Computed values

At the r2SCAN level, tetragonal ordered Mg0.5Cd0.5Te [#115] (remark: without LO-TO splitting) shows a highest zone-center phonon of 279 cm-1.